Calculated properties

A Ga atom (bonded to 4 O; 2.80 Å from the defect) at interstitial H (charge -1; as a hydroxyl; nearest metals Ga at 2.5 Å, Ga at 2.6 Å, Zn at 2.6 Å, Ga at 2.8 Å and Zn at 2.9 Å) in a-InGaZnO4 cooled at a rate of 270 × 10¹² K/s was studied in r²SCAN (remark: such values missed their lab check; a learned potential made the glass; it may ionize in a larger cell; metals trap two of the electrons, and in HSE06 such forms are almost never as stable as charge +1), where its gallium-71 quadrupolar coupling C_Q equals -18.0 MHz and its η_Q equals 0.68.
Within r²SCAN, bcc W(100) with one adsorbed N atom per cell (161 Å² surface cell) (remark: the bare face reconstructs in this cell) is found to have a mean interatomic distance of bonded W–N pairs linking added atoms and substrate of 2.19 angstrom.
Si at the Σ11 (113)[1-10] symmetric tilt grain boundary in bcc Mo (substituting for Mo 1.5 Å from the boundary plane, one solute atom per 0.99 nm²) was studied in r²SCAN (remark: this method missed its lab check), where its E_seg relative to a substitutional site in bulk Mo (negative if bound) equals -0.65 eV.
An O atom (bonded to 1 Zr at 2.08 Å and 2 Hf at 2.12 to 2.16 Å; 4.4 Å into the amorphous Hf0.5Zr0.5O2 from the SiO2/Hf0.5Zr0.5O2 interface nearest the channel's upper face) in a stack of (001) silicon with Hf0.5Zr0.5O2 over an interlayer of SiO2 was studied in HSE (remark: one small model of the interface), where its ground-state intrinsic atomic orbital charge q_IAO of O equals -0.79 e.
An O atom (bonded to 2 In and 2 Zn; 3.80 Å from the defect) at an O vacancy holding two H (charge 0; as two H on metals; the missing O was bonded to 1 In and 3 Zn; nearest metals Zn at 1.9 Å, Zn at 1.9 Å, In at 2.1 Å, Zn at 2.2 Å and In at 3.6 Å) in amorphous In-Ga-Zn oxide (In:Ga:Zn = 5:1:6) was studied in r²SCAN (remark: not checked against measurements; a learned potential made the glass; with the core hole its sign may differ), where its O 1s XPS binding energy shift (initial-state approximation) referenced to the mean of all O sites in the defect-free film equals -0.26 eV and its initial-state O 1s core-level binding energy shift relative to the same atom in the defect-free structure equals 0.01 eV.
Within HSE06-D3(BJ)//r2SCAN+rVV10 with a CCSD(T) cluster correction, the etch step (*O)3SiH + HF(g) + H2O(g) → (*O)3SiF + H2(g) + H2O(g) (HF replacing H, with H2O as the proton's relay) on α-cristobalite SiO2(101) slab terminated by 4.9 single Si–OH groups per nm² of surface (1.63 nm² cell) (remark: not checked against measurements) is found to have an E(slab with both reactants co-adsorbed) − E(slab) − ΣE(isolated molecules) of -1.20 eV, a ΣE(isolated products) − ΣE(isolated reactants) of -1.43 eV, an energy change on forming the adsorbed products from the separated reactants of -2.15 eV and a total desorption energy of the two gaseous products of 0.73 eV.
Within r²SCAN, an O atom (bonded to 4 In at 2.09 to 2.23 Å) in amorphous In2O3 (defect-free, quenched sample 3) (remark: such values missed their lab check; a learned potential made the glass) is found to have a C_Q(¹⁷O) of -1.69 MHz and a η_Q of 0.52.
interstitial C at the coincidence interface of tetragonal MoSi2(110) with TiN(001) (one solute atom per 1.06 nm², matched at 6:12 surface cells, rotated by 1.7°, TiN strained by 2.7% and -3.8%) was studied in GGA-PBEsol (remark: not checked against measurements; an idealized interface, with no sites tried inside the TiN), where its segregation energy at the most stable site, relative to an interstitial site in bulk MoSi2 (negative = favourable) equals -3.20 eV.
CH2NH adsorbed on Si-terminated C54-TiSi2(111) was studied in RPBE//rev-vdW-DF2 (remark: the same calculation in rev-vdW-DF2 missed its lab check on binding energies), where its adsorption Gibbs free energy ΔG_ads(T, p) at T = 200 °C and p = 10 Pa, harmonic approximation equals 0.37 eV, its adsorption Gibbs free energy ΔG_ads(T, p) at T = 300 °C and p = 10 Pa, harmonic approximation equals 0.65 eV and its adsorption Gibbs free energy ΔG_ads(T, p) at T = 400 °C and p = 10 Pa, harmonic approximation equals 0.92 eV.
Within HSE, a regular Si-Si bond with added F near the interface of Si4O5N2 on Si(001) (1.0 Å into the Si from interface 1) (remark: one site in one model; the defect moves or rebonds away from this site; not checked against measurements) is found to have a binding energy with respect to atomic F (positive = exothermic binding), q = 0 → 0 of 3.86 eV and a binding energy E_b with respect to a free F atom (E_F at the Si CBM, E_b > 0 if bound) of 3.93 eV.
Cleavage along the (100) plane of rhodium aluminide (RhAl) (Pm-3m, No. 221) (cut between atomic planes 1.49 Å apart, with Al outermost on one side and Rh on the other) was studied in r²SCAN (remark: r2SCAN probably overstates the clean faces' magnetism), where its normal traction T_n at rigid opening δ = 0.15 Å equals 19.5 GPa, its normal traction T_n at rigid opening δ = 0.3 Å equals 28.8 GPa, its normal traction T_n at rigid opening δ = 0.45 Å equals 32.7 GPa, its normal traction T_n at rigid opening δ = 0.6 Å equals 34.2 GPa, its normal traction T_n at rigid opening δ = 0.66 Å equals 34.3 GPa and its normal traction T_n at rigid opening δ = 0.8 Å equals 33.7 GPa.
A Ta_Si center in diamond cubic silicon (charge -1, spin 1, about Td symmetry, nucleus: Si with 4 Si at 2.36 Å, 6.67 Å from the atom with the most spin, mean of 12 alike) was studied in DD-PBE0 on HSE06 geometries (remark: the isotropic part lacks core polarization), where its ²⁹Si isotropic hf coupling (A_xx + A_yy + A_zz)/3 equals -1.98 MHz and its ²⁹Si dipolar hyperfine coupling T (A∥ = a_iso + 2T) equals -0.05 MHz.